- TeSe5 [C2]: AMSET without the carriers' screening of phonons (r2SCAN's bands fitted to HSE06's, with spin-orbit coupling) electron mobility at n = 10¹⁹ cm⁻³ and 300 K (AMSET) 215 cm²/Vs
- germanium monotelluride (GeTe) [No. 62]: AMSET without the carriers' screening of phonons (r2SCAN's bands fitted to HSE06's, with spin-orbit coupling) electron mobility at n = 10¹⁹ cm⁻³ and 300 K (AMSET) 203 cm²/Vs